Relaxed structures from a DFT study of one H2O molecule in amorphous TiSi2O6

They can include metastable forms, forms that only their symmetry keeps from distorting, and reference structures, such as a clean host or a free molecule. Many lattices were held, and may come from another functional. Learned potentials proposed many of the starting structures, and made any amorphous part.

A cell of the film with one added H2O (2 H, 73 O, 24 Si and 12 Ti atoms), relaxed in r2SCAN+rVV10:
111
Lattice="11.795 0.0352 -0.0403 0.0325 11.7829 0.3446 -0.0397 0.3433 11.582" pbc="T T T"
O 6.074 0.745 0.25
Si 5.555 5.516 0.302
O 3.7 1.86 0.432
Si 4.489 0.472 0.561
O 10.963 1.613 0.799
Si 9.576 2.425 0.826
Si 0.162 0.291 0.939
Si 7.507 0.449 0.997
O 4.541 4.521 1.05
O 1.68 4.117 1.062
O 2.966 7.288 1.109
O 0.412 7.956 1.089
O 9.732 3.923 1.384
O 6.165 6.545 1.413
Ti 3.293 3.281 1.484
O 8.32 1.732 1.616
O 1.426 0.605 1.922
O 11.123 10.903 1.916
O 10.812 6.147 2.236
Si 11.707 7.454 2.508
O 4.526 11.687 2.459
Si 9.716 5.016 2.569
O 7.147 11.247 2.566
O 8.281 5.714 2.721
O 2.71 9.627 2.692
Ti 2.827 7.866 2.837
Si 6.771 6.242 2.888
O 3.415 2.669 3.126
O 10.847 8.624 3.22
O 1.26 7.139 3.409
Si 11.099 10.219 3.392
Ti 2.207 11.227 3.477
Si 5.777 11.319 3.457
O 5.83 5.132 3.598
O 6.797 7.573 3.836
O 10.109 4.25 3.938
O 4.213 7.559 3.943
O 5.528 9.891 4.118
O 5.892 0.704 4.23
O 0.682 10.549 4.208
O 9.885 10.789 4.264
O 3.095 0.231 4.426
O 7.087 3.062 4.479
Si 5.515 8.326 4.498
Ti 3.37 2.016 4.907
Si 5.931 4.151 4.875
O 8.441 0.857 4.955
Si 7.011 1.56 5.069
O 1.687 2.521 5.3
O 4.603 3.379 5.327
Si 10.395 4.768 5.429
O 11.312 6.148 5.46
Si 9.329 11.33 5.658
O 5.485 8.245 6.113
O 6.4 5.041 6.156
O 9.102 5.455 6.157
O 11.053 3.6 6.31
O 8.385 10.164 6.282
O 6.569 1.661 6.611
O 10.48 11.725 6.711
O 3.778 1.313 6.793
Ti 0.848 2.847 6.835
Ti 10.385 7.017 6.767
O 8.467 7.628 7.119
O 4.36 10.452 7.136
Ti 7.507 5.823 7.297
O 11.028 8.66 7.262
Si 5.183 9.106 7.453
Si 8.158 9.188 7.545
O 0.433 1.329 7.741
Si 10.999 0.338 7.837
O 1.944 3.946 7.754
Si 3.869 11.736 8.004
Ti 5.56 2.044 8.07
O 6.656 9.406 8.074
O 10.85 6.117 8.238
O 3.686 5.832 8.422
O 8.117 4.629 8.524
O 6.285 6.541 8.467
O 4.435 3.349 8.638
O 4.368 8.296 8.585
O 5.059 0.368 8.698
O 9.809 1.026 8.712
Si 3.165 4.335 8.732
Si 10.781 9.289 8.761
O 9.146 9.555 8.789
O 11.504 10.734 8.919
O 2.586 11.396 8.929
Si 4.803 6.805 9.06
O 6.987 2.232 9.234
H 6.432 11.511 9.357
O 7.432 11.46 9.496
H 7.764 10.571 9.696
Ti 8.398 1.268 9.789
O 11.171 8.239 9.908
Ti 10.994 6.368 10.007
O 2.581 4.323 10.251
Ti 8.227 4.649 10.299
O 11.695 4.697 10.511
O 9.308 6.06 10.594
O 4.823 6.69 10.675
Ti 2.187 11.054 10.666
O 9.013 2.964 10.839
O 1.979 9.261 10.806
O 1.293 6.603 10.898
Si 1.379 4.934 11.132
O 6.731 4.978 11.225
O 0.79 11.974 11.43
O 3.702 11.507 11.569
Si 1.662 7.983 11.73
O 8.512 12.117 11.741

A cell of the film with one added H2O (2 H, 73 O, 24 Si and 12 Ti atoms), relaxed in r2SCAN+rVV10:
111
Lattice="11.795 0.0352 -0.0403 0.0325 11.7829 0.3446 -0.0397 0.3433 11.582" pbc="T T T"
O 5.861 0.896 0.228
Si 5.634 5.526 0.358
O 3.491 1.943 0.543
Si 4.296 0.562 0.575
Si 7.313 0.419 0.786
O 10.932 1.579 0.887
Si 9.537 2.36 0.851
Si 0.103 0.217 0.955
O 1.691 4.179 1.039
O 4.711 4.396 1.013
O 0.395 7.855 1.04
O 2.989 7.279 1.115
O 9.593 3.867 1.419
O 8.248 1.59 1.467
Ti 3.297 3.412 1.597
O 6.09 6.546 1.553
O 1.398 0.432 1.909
O 11.013 10.852 1.9
O 10.786 6.062 2.198
O 7.005 11.145 2.314
O 4.399 11.64 2.425
Si 11.677 7.381 2.46
Si 9.671 4.983 2.598
O 8.248 5.698 2.781
O 2.712 9.441 2.814
Ti 2.857 7.66 2.904
Si 6.76 6.258 3.001
O 3.185 5.286 3.123
O 10.778 8.537 3.137
O 3.455 2.571 3.157
Si 5.726 11.281 3.33
O 1.199 7.077 3.402
Si 11.026 10.124 3.358
H 4.09 5.224 3.511
Ti 2.188 11.081 3.487
H 2.56 5.042 3.827
O 5.832 5.149 3.772
O 6.816 7.588 3.933
O 5.932 0.711 4.036
O 10.084 4.246 3.975
O 4.231 7.563 4.11
O 5.53 9.902 4.104
O 0.615 10.441 4.162
O 9.803 10.633 4.255
O 3.014 0.164 4.447
O 7.119 3.032 4.525
Si 5.536 8.366 4.587
O 8.461 0.811 4.878
Ti 3.364 1.942 4.897
Si 7.012 1.481 4.995
Si 5.98 4.093 5.014
O 1.709 2.59 5.253
O 4.615 3.339 5.365
Si 10.384 4.82 5.449
O 11.267 6.216 5.431
Si 9.329 11.283 5.634
O 9.094 5.488 6.2
O 5.597 8.33 6.202
O 11.094 3.685 6.331
O 6.463 4.914 6.331
O 8.38 10.198 6.374
O 6.499 1.454 6.513
O 10.558 11.719 6.585
O 3.738 1.282 6.787
Ti 0.893 2.908 6.804
Ti 10.372 7.092 6.769
O 8.474 7.675 7.236
O 11.034 8.727 7.221
O 4.343 10.441 7.182
Ti 7.56 5.832 7.408
Si 5.24 9.16 7.555
Si 11.031 0.361 7.718
O 0.436 1.389 7.679
O 2.019 3.978 7.716
Si 8.17 9.255 7.672
Ti 5.515 1.936 7.984
Si 3.824 11.719 8.034
O 10.895 6.202 8.226
O 6.682 9.513 8.215
O 9.769 0.996 8.53
O 3.761 5.827 8.453
O 6.331 6.562 8.53
O 4.488 3.316 8.608
O 4.992 0.385 8.727
Si 3.239 4.32 8.721
O 8.259 4.747 8.708
O 4.415 8.305 8.651
Si 10.836 9.365 8.727
O 9.223 9.647 8.84
O 11.581 10.801 8.843
O 2.506 11.391 8.901
O 7.062 2.142 9.052
Si 4.846 6.815 9.118
Ti 8.518 1.488 9.711
O 11.322 8.33 9.847
Ti 11.143 6.478 9.981
O 2.622 4.301 10.225
O 11.74 4.742 10.463
Ti 8.455 4.833 10.467
Ti 2.065 11.08 10.63
O 9.49 6.269 10.708
O 4.878 6.671 10.732
O 9.105 2.985 10.827
O 1.384 6.619 10.831
O 1.991 9.287 10.847
Si 1.429 4.94 11.089
O 6.928 5.136 11.327
O 0.636 11.961 11.398
O 8.185 12.101 11.41
O 3.523 11.627 11.545
Si 1.702 7.981 11.733

A cell of the film with one added H2O (2 H, 73 O, 24 Si and 12 Ti atoms), relaxed in r2SCAN+rVV10:
111
Lattice="11.795 0.0352 -0.0403 0.0325 11.7829 0.3446 -0.0397 0.3433 11.582" pbc="T T T"
O 6.088 0.742 0.008
Si 1.675 7.548 0.237
Si 4.534 0.47 0.442
O 3.771 1.88 0.359
Si 5.532 5.705 0.364
Si 7.538 0.364 0.666
O 10.928 1.598 0.734
Si 0.122 0.269 0.886
Si 9.54 2.394 0.948
O 1.681 4.021 0.985
O 4.472 4.661 0.963
O 0.321 7.732 1.125
O 2.911 7.199 1.23
Ti 3.344 3.309 1.377
O 8.31 1.524 1.554
O 6.119 6.609 1.594
O 9.74 3.791 1.689
O 11.073 10.881 1.844
O 1.396 0.57 1.859
O 7.2 11.017 2.128
O 4.657 11.695 2.331
O 10.767 6.06 2.518
Si 11.648 7.397 2.607
O 2.712 9.609 2.709
Si 9.686 4.915 2.839
O 8.228 5.59 2.886
Ti 2.806 7.848 2.939
O 3.449 2.742 3.034
Si 6.727 6.158 3.039
O 10.779 8.627 3.203
Si 5.954 11.171 3.183
Si 11.017 10.227 3.334
Ti 2.151 11.207 3.436
O 1.214 7.199 3.519
O 5.762 5.016 3.662
O 5.616 9.751 3.819
O 6.241 0.442 4.018
O 6.774 7.411 4.084
O 4.181 7.527 4.056
O 9.776 10.846 4.148
O 10.077 4.146 4.206
O 0.604 10.562 4.15
O 3.107 0.285 4.289
O 7.034 2.928 4.497
Si 5.503 8.323 4.537
Ti 3.229 2.08 4.757
Si 5.899 4.023 4.931
Si 7.034 1.407 5.051
O 1.56 2.701 5.052
O 8.55 0.897 5.224
O 4.545 3.268 5.359
O 11.304 6.086 5.617
Si 9.412 11.301 5.645
Si 10.467 4.655 5.68
O 5.415 8.531 6.127
O 6.426 4.874 6.224
O 8.505 10.131 6.302
O 9.14 5.314 6.406
O 6.292 1.455 6.494
O 11.24 3.541 6.549
O 10.759 11.549 6.5
O 2.991 1.371 6.731
Ti 1.172 2.662 6.808
Ti 10.334 6.98 6.864
O 8.411 7.638 7.145
O 4.342 10.728 7.179
Ti 7.444 5.844 7.342
O 11.051 8.583 7.307
Si 5.17 9.375 7.492
Si 8.159 9.23 7.6
O 2.136 3.931 7.669
O 0.399 1.294 7.759
H 10.582 3.159 8.05
Si 3.607 11.944 7.99
Si 11.1 11.977 8.028
Ti 5.726 2.132 8.089
O 6.671 9.616 8.077
O 9.648 0.649 8.343
O 10.778 6.135 8.392
O 6.181 6.681 8.358
O 4.67 3.575 8.527
O 3.628 5.996 8.536
O 4.732 0.774 8.646
O 4.359 8.508 8.601
Si 3.297 4.415 8.687
O 7.974 4.835 8.752
Si 10.796 9.258 8.784
O 9.179 9.514 8.826
O 11.585 10.665 8.87
O 7.283 2.147 9.034
O 10.27 3.055 8.988
O 2.477 11.319 8.966
Si 4.771 7.008 9.079
Ti 8.875 1.654 9.608
H 10.869 3.596 9.579
O 11.239 8.265 9.965
Ti 11.053 6.434 10.116
O 2.646 4.268 10.184
O 11.738 4.634 10.442
Ti 8.255 4.853 10.496
O 4.908 6.922 10.704
Ti 2.138 10.989 10.692
O 9.427 6.17 10.857
O 1.327 6.536 10.903
O 1.948 9.198 10.946
O 8.506 0.466 10.99
O 8.95 3.158 11.031
Si 1.427 4.857 11.057
O 6.749 5.176 11.368
O 0.73 11.96 11.376
O 3.659 11.512 11.526

A cell of the film with one added H2O (2 H, 73 O, 24 Si and 12 Ti atoms), relaxed in r2SCAN+rVV10:
111
Lattice="11.795 0.0352 -0.0403 0.0325 11.7829 0.3446 -0.0397 0.3433 11.582" pbc="T T T"
O 5.963 0.861 0.192
Si 5.557 5.593 0.356
Si 4.407 0.52 0.533
O 3.591 1.893 0.469
Si 7.408 0.403 0.789
O 10.941 1.629 0.779
Si 9.549 2.418 0.832
Si 0.123 0.29 0.924
O 4.566 4.541 1.048
O 1.675 4.181 1.054
O 0.428 7.891 1.088
O 2.989 7.258 1.159
O 8.3 1.601 1.478
Ti 3.279 3.347 1.497
O 9.646 3.89 1.46
O 6.115 6.6 1.51
O 1.403 0.601 1.884
O 11.057 10.93 1.912
O 10.813 6.117 2.262
O 7.082 11.123 2.305
O 4.484 11.669 2.41
Si 11.724 7.421 2.516
Si 9.69 5.023 2.619
O 8.265 5.742 2.739
O 2.707 9.597 2.703
Ti 2.853 7.845 2.889
Si 6.76 6.265 2.963
O 3.389 2.78 3.151
O 10.874 8.616 3.197
Si 5.804 11.287 3.321
O 1.273 7.117 3.429
Si 11.079 10.215 3.373
Ti 2.252 11.251 3.406
O 5.844 5.144 3.687
O 6.815 7.585 3.918
O 6.033 0.72 4.001
O 10.074 4.296 4.01
O 4.223 7.593 4.038
O 5.554 9.91 4.083
O 0.68 10.585 4.145
O 3.1 0.314 4.332
O 9.861 10.718 4.28
O 7.11 3.075 4.562
Si 5.54 8.369 4.558
O 8.508 0.89 4.946
Ti 3.313 2.077 4.909
Si 7.033 1.521 5.011
Si 5.945 4.152 4.96
O 1.626 2.589 5.272
O 4.61 3.371 5.381
Si 10.373 4.858 5.485
O 11.252 6.262 5.48
Si 9.359 11.343 5.666
H 1.112 10.635 5.845
O 9.076 5.531 6.223
O 5.564 8.334 6.172
O 6.404 5.031 6.259
O 11.064 3.722 6.38
O 8.399 10.242 6.371
O 6.454 1.448 6.502
O 10.59 11.732 6.628
O 1.567 10.748 6.699
O 3.645 1.318 6.758
Ti 0.861 2.93 6.846
Ti 10.349 7.121 6.816
O 4.328 10.472 7.125
O 8.453 7.722 7.225
H 1.367 9.952 7.208
O 11.037 8.744 7.311
Ti 7.502 5.885 7.367
Si 5.207 9.191 7.512
O 2.005 4.002 7.73
Si 8.144 9.299 7.662
Si 11.063 0.367 7.766
O 0.433 1.433 7.771
Ti 5.482 1.928 7.977
Si 3.733 11.728 7.961
O 6.647 9.55 8.171
O 10.848 6.212 8.273
O 9.774 1.021 8.536
O 3.741 5.842 8.48
O 6.305 6.617 8.534
O 4.471 3.325 8.62
O 8.148 4.732 8.645
O 4.37 8.339 8.604
O 4.926 0.385 8.662
Si 3.225 4.331 8.738
Si 10.773 9.379 8.815
O 9.164 9.675 8.864
O 11.534 10.806 8.939
O 2.52 11.395 8.98
O 7.036 2.093 9.053
Si 4.813 6.864 9.11
Ti 8.525 1.506 9.708
O 11.22 8.325 9.937
Ti 11.06 6.463 10.031
O 2.593 4.303 10.243
Ti 8.301 4.828 10.404
O 11.703 4.745 10.498
O 9.387 6.216 10.701
O 4.833 6.765 10.727
Ti 2.128 11.048 10.682
O 9.044 3.047 10.826
O 2.012 9.247 10.845
O 1.351 6.619 10.862
Si 1.397 4.947 11.105
O 6.785 5.105 11.299
O 0.707 11.967 11.413
O 8.291 12.101 11.419
O 3.625 11.547 11.565
Si 1.708 7.966 11.757

A cell of the film with one added H2O (2 H, 73 O, 24 Si and 12 Ti atoms), relaxed in r2SCAN+rVV10:
111
Lattice="11.795 0.0352 -0.0403 0.0325 11.7829 0.3446 -0.0397 0.3433 11.582" pbc="T T T"
O 5.919 0.897 0.321
Si 5.597 5.517 0.28
O 3.516 1.867 0.418
Si 4.354 0.513 0.548
O 10.942 1.584 0.851
Si 9.566 2.403 0.872
Si 0.155 0.265 0.975
Si 7.355 0.447 0.951
O 4.645 4.449 1.003
O 1.748 4.241 1.095
O 3.062 7.317 1.071
O 0.485 7.912 1.064
O 9.666 3.913 1.413
O 6.121 6.572 1.41
Ti 3.321 3.318 1.481
O 8.295 1.651 1.557
O 1.441 0.609 1.905
O 11.137 10.893 1.999
O 10.811 6.159 2.192
O 4.388 11.642 2.425
Si 11.793 7.401 2.484
O 7.01 11.234 2.511
Si 9.707 5.054 2.572
O 8.281 5.771 2.683
O 2.62 9.54 2.747
Ti 2.877 7.793 2.834
Si 6.766 6.283 2.874
O 3.551 2.675 3.093
O 1.343 6.963 3.338
O 11.049 8.597 3.273
Ti 2.28 11.235 3.426
Si 5.664 11.328 3.435
Si 11.171 10.2 3.474
O 5.872 5.155 3.613
O 6.802 7.626 3.802
O 10.107 4.324 3.95
O 4.232 7.543 3.993
O 5.453 9.909 4.13
O 5.794 0.75 4.169
O 9.899 10.617 4.348
O 0.714 10.679 4.294
O 3.131 0.223 4.371
O 7.116 3.025 4.423
Si 5.528 8.344 4.516
O 8.348 0.721 4.784
Ti 3.459 2.045 4.876
Si 6.009 4.148 4.869
Si 6.983 1.523 5.012
O 1.842 2.638 5.219
O 4.679 3.404 5.36
Si 10.502 4.778 5.443
O 11.366 6.19 5.48
Si 9.253 11.265 5.659
H 0.995 11.662 5.831
O 6.567 5.001 6.137
O 5.578 8.255 6.126
O 11.224 3.558 6.183
O 1.174 0.395 6.294
O 9.23 5.407 6.269
O 8.324 10.134 6.357
O 6.622 1.605 6.573
O 3.874 1.255 6.749
O 10.365 11.812 6.687
Ti 0.875 2.584 6.792
Ti 10.436 7.027 6.809
O 8.491 7.608 7.212
O 4.332 10.368 7.156
Ti 7.586 5.794 7.348
O 11.041 8.702 7.255
H 1.378 11.572 7.385
Si 5.204 9.053 7.493
Si 8.138 9.178 7.652
O 1.939 3.678 7.756
Si 10.781 0.396 7.862
Ti 5.522 1.928 8.013
Si 3.904 11.688 7.994
O 11.762 1.642 8.065
O 6.636 9.376 8.186
O 10.968 6.175 8.289
O 3.647 5.686 8.39
O 6.252 6.427 8.421
O 4.334 8.168 8.524
O 9.392 0.741 8.626
O 5.066 0.305 8.695
O 4.412 3.219 8.675
Si 3.127 4.185 8.726
O 8.218 4.668 8.662
Si 10.79 9.35 8.748
O 9.17 9.574 8.832
O 11.486 10.819 8.853
O 2.538 11.433 8.853
Si 4.764 6.679 9.006
O 6.919 2.162 9.243
Ti 8.367 1.447 9.866
O 11.281 8.348 9.901
Ti 11.088 6.494 10.044
O 2.509 4.256 10.233
Ti 8.398 4.794 10.413
O 11.667 4.797 10.641
O 9.388 6.27 10.646
O 4.816 6.597 10.626
Ti 2.123 11.084 10.617
O 1.399 6.636 10.833
O 2.019 9.294 10.786
O 9.08 2.978 10.857
Si 1.399 4.97 11.148
O 6.857 5.061 11.259
O 0.721 11.932 11.446
O 3.621 11.544 11.521
O 8.196 12.05 11.595
Si 1.75 7.999 11.705

A cell of the film with one added H2O (2 H, 73 O, 24 Si and 12 Ti atoms), relaxed in r2SCAN+rVV10:
111
Lattice="11.7657 0.1765 -0.2044 0.1759 11.9293 0.0032 -0.2019 0.0015 11.8138" pbc="T T T"
O 11.557 0.451 0.218
O 6.998 2.322 0.391
O 9.87 10.573 0.351
O 8.886 7.162 0.681
Si 7.51 8.123 0.692
O 9.691 2.506 0.808
O 3.695 2.797 0.811
Ti 11.537 2.03 1.15
Si 4.686 7.186 1.121
O 6.309 7.198 1.203
Si 8.26 2.116 1.381
O 4.179 8.693 1.378
Ti 2.989 10.038 1.375
O 7.506 9.493 1.53
O 8.115 0.532 1.794
Ti 8.778 10.773 1.764
O 1.46 9.296 2.024
O 1.506 1.926 2.052
Si 2.795 2.867 2.152
H 8.478 5.99 2.191
O 4.151 6.201 2.261
O 2.247 4.394 2.358
O 3.728 11.353 2.358
O 7.989 2.956 2.781
H 7.965 4.562 2.793
O 7.998 5.554 2.928
O 11.138 8.255 2.898
O 10.957 1.626 2.975
Si 2.836 5.708 3.071
O 1.729 6.877 3.11
Si 0.994 8.306 3.215
O 3.866 2.522 3.319
O 9.293 10.189 3.454
O 6.388 10.746 3.654
O 8.615 7.922 3.9
Si 10.009 8.748 3.935
Ti 4.611 11.11 3.919
Si 7.801 2.317 4.294
O 6.273 1.835 4.354
O 8.888 1.149 4.546
Si 10.542 1.224 4.465
Ti 7.393 9.513 4.463
Si 4.684 2.061 4.628
O 3.292 5.321 4.563
Ti 7.267 6.527 4.558
O 1.279 9.038 4.64
O 3.966 9.615 4.595
O 6.325 8.073 4.734
O 5.91 5.364 4.939
O 11.304 11.673 4.874
O 4.16 0.588 5.051
O 8.098 3.492 5.365
O 10.589 8.978 5.408
Si 4.49 4.85 5.54
O 11.008 2.212 5.699
O 4.521 3.236 5.724
Ti 0.223 10.056 5.855
O 8.36 6.228 5.952
Ti 3.047 9.27 6.147
O 7.636 10.164 6.115
O 1.866 10.565 6.516
O 2.523 7.583 6.61
Ti 8.552 4.607 6.702
O 4.14 5.488 6.977
O 10.323 4.462 7.199
O 4.277 9.563 7.441
Ti 10.874 2.382 7.518
O 1.494 5.356 7.521
Si 2.832 6.283 7.514
O 11.666 9.966 7.683
Si 7.848 10.33 7.71
O 10.994 7.162 7.927
O 11.288 0.664 8.004
O 7.336 4.715 8.02
O 8.393 11.813 8.036
Ti 11.653 5.468 8.121
O 9.175 2.29 8.202
O 8.936 9.204 8.158
O 6.536 10.089 8.58
Ti 10.547 8.703 8.678
Si 0.285 11.074 8.84
O 0.257 3.079 8.916
Si 4.975 9.87 8.856
O 3.184 6.699 9.036
Si 8.422 1.119 9.053
O 1.826 11.232 9.167
Si 7.117 5.392 9.466
O 5.802 6.313 9.47
O 7.034 1.721 9.608
O 4.4 11.204 9.575
O 8.472 6.219 9.854
Si 4.455 7.065 9.948
O 4.719 8.656 9.894
O 11.212 10.702 9.961
O 0.137 5.211 10.126
Si 2.977 11.554 10.248
O 9.258 0.609 10.35
O 4.822 2.779 10.417
Si 0.681 3.684 10.416
O 2.311 3.703 10.441
O 10.204 8.135 10.395
O 6.992 4.232 10.563
O 2.758 1.161 10.673
Si 6.403 2.74 10.698
Si 8.829 7.448 10.839
O 7.486 8.435 10.904
Si 3.348 2.617 11.041
Si 10.461 11.575 11.148
O 4.073 6.659 11.468
O 2.639 10.606 11.507
O 0.06 2.979 11.7

A cell of the film with one added H2O (2 H, 73 O, 24 Si and 12 Ti atoms), relaxed in r2SCAN+rVV10:
111
Lattice="11.7657 0.1765 -0.2044 0.1759 11.9293 0.0032 -0.2019 0.0015 11.8138" pbc="T T T"
O 9.962 10.612 0.331
O 11.714 0.437 0.423
Si 7.406 8.427 0.439
O 7.048 2.248 0.589
O 8.814 7.562 0.606
O 3.484 2.401 0.753
O 9.756 2.582 0.912
O 6.227 7.482 0.948
Si 4.623 7.356 1.004
O 7.322 9.886 1.128
Ti 11.548 2.055 1.279
O 4.03 8.824 1.289
Ti 2.892 10.196 1.346
Si 8.358 2.143 1.543
Ti 8.807 10.739 1.684
O 8.336 0.515 1.919
O 1.366 9.395 1.964
Si 2.789 2.892 2.123
O 2.45 4.49 2.091
O 4.252 6.374 2.206
O 1.406 2.13 2.357
O 3.682 11.431 2.411
O 11.104 8.155 2.733
O 8.08 2.973 2.909
Si 2.911 5.797 2.903
O 1.756 6.925 2.897
O 10.887 1.503 3.036
Si 0.935 8.303 3.082
O 3.933 2.642 3.244
O 9.003 9.707 3.341
O 8.825 7.094 3.75
Si 9.894 8.312 3.785
O 6.355 10.939 3.857
Ti 4.525 11.207 3.985
O 6.256 1.859 4.374
Si 7.778 2.366 4.376
O 3.308 5.413 4.416
Si 10.456 1.124 4.519
Si 4.683 2.181 4.59
O 1.157 8.949 4.56
O 3.9 9.669 4.597
O 8.809 1.148 4.676
Ti 7.606 10.05 4.718
O 5.936 5.658 4.828
Ti 7.427 6.737 4.918
O 11.033 11.487 4.852
O 4.061 0.745 5.043
O 6.912 8.455 5.15
O 10.422 8.743 5.25
Si 4.541 5.034 5.395
O 8.003 3.515 5.5
O 4.604 3.427 5.621
Ti 11.782 10.064 5.586
O 11.035 2.058 5.736
Ti 2.868 9.264 6.068
O 8.032 10.748 6.295
O 8.308 6.194 6.36
O 1.659 10.538 6.369
O 2.303 7.586 6.593
O 4.15 5.67 6.831
Ti 8.519 4.483 6.912
O 10.325 4.284 7.225
Si 2.768 6.279 7.407
O 4.078 9.539 7.381
Ti 10.901 2.253 7.548
O 1.524 5.235 7.451
O 11.55 9.918 7.634
O 10.904 6.899 7.781
Si 7.978 10.295 7.864
O 11.431 0.596 8.024
Ti 11.696 5.278 8.094
O 8.987 9.05 8.093
O 9.179 2.09 8.17
O 6.481 9.899 8.241
O 7.344 4.486 8.274
Ti 10.64 8.455 8.569
Si 4.958 9.791 8.702
O 8.434 11.574 8.708
Si 0.34 10.95 8.828
O 0.258 3.036 8.967
O 3.107 6.692 8.954
O 1.923 10.962 9.034
Si 8.529 1.106 9.303
H 1.669 7.717 9.401
O 5.699 6.162 9.496
O 4.487 11.127 9.493
Si 7.061 5.309 9.636
O 7.173 1.783 9.826
O 0.842 8.092 9.774
O 4.728 8.583 9.754
Si 4.395 7.017 9.887
O 8.377 6.206 9.958
O 11.354 10.804 10.039
O 0.211 5.18 10.114
Si 3.028 11.51 10.078
O 2.754 1.169 10.254
O 10.2 8.062 10.304
O 9.54 0.854 10.542
Si 0.73 3.648 10.461
O 2.367 3.696 10.455
H 0.622 7.531 10.538
O 4.875 2.692 10.57
O 7.443 8.57 10.629
O 6.926 4.261 10.841
Si 8.761 7.553 10.762
Si 6.443 2.724 10.918
Si 3.33 2.499 10.97
Si 10.649 11.654 11.235
O 3.908 6.748 11.408
O 2.684 10.805 11.487
O 0.155 2.939 11.761

A cell of the film with one added H2O (2 H, 73 O, 24 Si and 12 Ti atoms), relaxed in r2SCAN+rVV10:
111
Lattice="11.7657 0.1765 -0.2044 0.1759 11.9293 0.0032 -0.2019 0.0015 11.8138" pbc="T T T"
O 9.064 7.646 0.122
O 0.344 7.454 0.23
H 11.177 7.683 0.288
O 11.708 0.538 0.435
Si 7.558 8.275 0.492
O 7.039 2.343 0.582
O 10.126 10.588 0.683
O 3.487 2.407 0.78
O 9.748 2.564 0.904
Si 4.863 7.338 1.107
O 6.497 7.321 1.248
O 4.336 8.863 1.214
Ti 11.551 2.127 1.309
O 7.588 9.69 1.258
Ti 3.049 10.114 1.387
Si 8.341 2.142 1.53
O 8.273 0.52 1.908
Ti 8.867 10.745 1.936
Si 2.819 2.939 2.149
O 2.542 4.549 2.096
O 1.557 9.393 2.135
O 4.271 6.495 2.327
O 1.411 2.224 2.391
O 3.783 11.427 2.4
O 8.113 2.965 2.909
O 11.126 8.335 2.94
Si 2.943 5.834 2.974
O 10.899 1.578 3.102
O 1.732 6.898 3.075
Si 0.996 8.322 3.201
O 3.967 2.668 3.264
O 9.07 9.853 3.71
O 6.434 10.851 3.672
O 8.853 7.239 3.897
Si 9.937 8.431 4.035
Ti 4.621 11.203 3.961
O 6.301 1.886 4.394
Si 7.826 2.381 4.384
O 3.338 5.391 4.471
Si 10.496 1.173 4.586
Si 4.722 2.185 4.601
O 3.944 9.683 4.599
O 8.838 1.145 4.729
O 1.255 8.973 4.692
Ti 7.452 10.151 4.927
O 11.132 11.537 4.899
O 4.117 0.731 5.008
O 5.942 5.658 4.952
Ti 7.356 6.836 4.958
O 6.736 8.499 5.161
O 8.102 3.579 5.452
Si 4.535 5.008 5.484
O 10.58 8.669 5.529
O 4.626 3.398 5.667
O 11.024 2.068 5.853
Ti 0.208 10.001 5.862
Ti 3.018 9.324 6.146
O 6.921 11.249 6.286
O 8.287 6.359 6.418
O 1.757 10.6 6.509
O 2.522 7.686 6.782
Ti 8.523 4.593 6.86
O 4.107 5.596 6.922
O 8.585 9.548 6.903
O 10.287 4.342 7.297
O 4.281 9.768 7.335
O 1.441 5.352 7.426
Si 2.776 6.277 7.546
Ti 10.097 8.595 7.613
Si 7.607 10.644 7.638
Ti 10.921 2.26 7.681
O 11.459 9.924 7.692
O 10.858 6.986 7.753
O 7.254 4.419 8.117
Ti 11.649 5.384 8.117
O 11.387 0.572 8.173
O 8.473 11.714 8.444
O 9.279 2.186 8.467
O 6.532 9.967 8.606
Si 4.939 9.835 8.808
O 0.297 3.081 8.992
Si 0.244 10.902 8.985
O 3.063 6.477 9.129
O 1.841 10.89 9.148
O 9.385 8.615 9.308
Si 8.509 1.08 9.38
O 5.667 6.163 9.353
Si 6.999 5.281 9.463
O 8.291 6.266 9.64
O 4.408 11.125 9.624
O 4.525 8.539 9.65
O 7.109 1.711 9.848
Si 4.383 6.961 9.919
O 0.178 5.23 10.139
O 11.334 10.752 10.211
Si 2.937 11.506 10.172
O 2.683 1.175 10.302
Si 8.481 7.728 10.302
Si 0.725 3.708 10.492
O 2.358 3.725 10.501
O 4.843 2.704 10.573
O 9.326 0.592 10.687
O 6.939 4.26 10.699
O 7.021 8.406 10.699
Si 6.419 2.738 10.893
Si 3.302 2.506 10.997
Si 10.629 11.593 11.402
H 0.197 6.679 11.461
O 4.228 6.693 11.504
O 2.611 10.828 11.596
O 0.131 3.023 11.796
